Calculated properties

Li₅CoN₄ [P4/m] was studied in DFT-r2SCAN, where its magnetic moment equals 0.0 μB/atom.
Mg₃Zn₅O₈ [Pmn2₁] was studied in DFT-HSE06, where its magnetic moment equals 0.0 μB/atom.
Within r²SCAN+rVV10, CdSnI₆ [R3] is found to have a magnetic moment of 0.0 μB/atom.
Within DFT-PBEsol, V₄NiB₄ [Immm] is found to have a magnetic moment of 0.0 μB/atom.